First-principles data

compound & space group & functional & HSE06 direct–fundamental gap difference including SOC [eV] & HSE06 band gap reduction due to spin-orbit coupling [eV] \\
\hline
ZnBeTe2 & P-4m2 & HSE06 with spin-orbit coupling & 0.26 & 0.31 \\
Y2Bi4O8Te & P4/mmm & HSE06 with spin-orbit coupling & 0.68 & 0.38 \\
Ca4Bi2O & Pnma & HSE06 with spin-orbit coupling & 0.00 & 0.56 \\
Sr4Bi2O & I4mm & HSE06 with spin-orbit coupling & 0.16 & 0.56 \\
In7AsP6 & Cmc21 & HSE06 with spin-orbit coupling & 0.00 & 0.04 \\
ScAl4P5 & Cmc21 & HSE06 with spin-orbit coupling & 0.03 & 0.01 \\
RbCu2I3 & Cmcm & HSE06 with spin-orbit coupling & 0.00 & 0.20 \\